According to B3LYP-D4/C-PCM, the intermediate in the aqueous oxidation of the Si-Si bond of SiH2(OH)-Si(SiH3)(GeH3)2 (a cluster model of SiGe) by HO2⁻ (3 further explicit waters, etchant at 1 mol/L, multistep oxidation; at this point: adduct) has an internuclear distance of the scissile Si–Si bond to the leaving group of 2.384 Å.
According to HSE06 (relaxed in HSE06), substitutional N on the O site in amorphous In-Zn-O (In:Zn = 1:3) (at an O site originally bonded to In at 2.08 Å, In at 2.11 Å, Zn at 2.15 Å, In at 2.35 Å) (remark: a learned potential made the glass; not checked against measurements, and a related check on crystals missed; the RPA puts such levels lower in energy; one site in one model) has a trap depth E<sub>c</sub> − E<sub>t</sub> (1+/1-) of -0.06 eV.
According to rev-vdW-DF2//r2SCAN+rVV10, the reaction SiMe2(nBu)(NMe2) → SiMe2(nBu)* + NMe2* (SiMe2(nBu)(NMe2) = butyl(dimethylamino)dimethylsilane) on W(110) (clean surface) (1.13 nm² cell) (remark: not checked against measurements) has a reaction energy from the separated reactants to the adsorbed products of -1.73 eV.
At the DFT-PBEsol level, the band of the bend of OH bonded to Si (mixed with the Si-O stretch of OH bonded to Si; the lower in wavenumber of 2 such; 2 modes per cell) at the reacting site before the step O-H* + O-HfCl3* → (O)2HfCl2* + HCl (earlier: HfCl4 binds at O-H and loses Cl as HCl) on amorphous SiO2 with 4.1 OH per nm² (1.5 nm² cell) (remark: not checked against measurements; one small patch, and a learned potential made the glass) shows an absolute IR intensity A per cell (E-field perpendicular to the surface) of 18 km/mol.